Simulation summary

crystal, space group, case, method, remark, result, measured
PoS2, P-1, -, r2SCAN+D3(BJ), -, highest Γ-point phonon frequency of the simulation cell 433.9 cm-1, -
nickel monoxide, R3̄m, uniaxial strain ε = -2.25% along [112̄0], LDA+U, -, highest Γ-point phonon frequency of the simulation cell 574.2 cm-1; maximum spin magnetic moment on a single atom 1.667 μB; E(ε) − E(0) 3.866 meV per atom; uniaxial tensile stress (negative in compression) -6.472 GPa, "unstrained NiO (NaCl type, rhombohedrally distorted, R-3m): ordered moment = 1.8 μB (for Ni)"
RbNaTiO₃, Cmcm, -, r²SCAN, -, highest Γ-point phonon frequency of the simulation cell 814.4 cm-1, -
Cr₅Mn, Cmmm, -, GGA-PBEsol, "doubtful: the cells may be in different spin or electronic states, so their differences needn't come from the stated change", highest Γ-point phonon frequency of the simulation cell 350.5 cm-1, -
tristrontium diarsenide, P3̄m1, -, optB88-vdW, doubtful: it relaxed to a cell whose proportions differ from the given one's by over 8%, highest Γ-point phonon frequency of the simulation cell 170.7 cm-1, -
SnSi, Amm2, -, r²SCAN, -, highest Γ-point phonon frequency of the simulation cell 441.2 cm-1, -
Pb₂Sn₂Se₂TeS, Pmm2, -, GGA-PBEsol, -, highest Γ-point phonon frequency of the simulation cell 184.8 cm-1, -
Cs₃La₃Te₂S₄, P1, -, r²SCAN, -, highest Γ-point phonon frequency of the simulation cell 227.8 cm-1; mixing energy relative to CsLaTe₂ and CsLaS₂ in the R3m structure 29.82 meV per atom, -
AgSn₂, I4/mcm, -, GGA-PBEsol, "doubtful: the k-mesh, or the interpolation on it, may be too coarse", highest Γ-point phonon frequency of the simulation cell 165.4 cm-1, -
Ga₂CO, P4̄m2, -, HISS, -, highest Γ-point phonon frequency of the simulation cell 806.7 cm-1, -
KAgO₂, C2/c, -, HISS+SOC, -, highest Γ-point phonon frequency of the simulation cell 646.6 cm-1, -
CaAl₂SiGeO₈, P3, -, r²SCAN, -, highest Γ-point phonon frequency of the simulation cell 1136 cm-1; mixing energy relative to CaAl₂Si₂O₈ and CaAl₂Ge₂O₈ in the P3̄ structure 5.104 meV per atom, -
Sr₂Mg₄Bi₃Sb, Amm2, -, Hartree-Fock, -, highest Γ-point phonon frequency of the simulation cell 299.8 cm-1; mixing energy relative to SrMg₂Bi₂ and SrMg₂Sb₂ in the I4/mmm structure 0.907 meV per atom, -
aluminium sulphide, I4₁md, -, GGA-PBEsol, -, highest Γ-point phonon frequency of the simulation cell 534.2 cm-1, -
silicon(IV) selenide, P3̄m1, -, r2SCAN+D3(BJ), -, highest Γ-point phonon frequency of the simulation cell 473.9 cm-1, -
KNa₂Au₃Sb₂, R3̄m, -, LDA, -, highest Γ-point phonon frequency of the simulation cell 223.6 cm-1, -
Mg₅Gd, P2/m, -, MACE-MPA-0 (machine-learned potential), -, highest Γ-point phonon frequency of the simulation cell 215.9 cm-1, -
WMn₂Ga, P4/mmm, -, r²SCAN, doubtful, highest Γ-point phonon frequency of the simulation cell 245.1 cm-1, -
CaZnW₂O₈, I4̄, -, GGA-PBEsol, -, highest Γ-point phonon frequency of the simulation cell 894.9 cm-1, -
BaSiClF₅, I4mm, -, GGA-PBEsol, -, highest Γ-point phonon frequency of the simulation cell 712.9 cm-1, -
CsRbC₂N₂, Pmm2, -, GGA-PBEsol, -, highest Γ-point phonon frequency of the simulation cell 2092 cm-1, -
HfTiN₂S, I4mm, -, r²SCAN, -, highest Γ-point phonon frequency of the simulation cell 842.3 cm-1, -
NaLiZnS₂, P3m1, -, GGA-PBEsol, -, highest Γ-point phonon frequency of the simulation cell 456.3 cm-1, -
CsAcSeS, P2/m, -, r2SCAN+D3(BJ)-ATM, -, highest Γ-point phonon frequency of the simulation cell 220.2 cm-1; mixing energy relative to CsAcS₂ and CsAcSe₂ in the R3̄m structure 8.695 meV per atom, -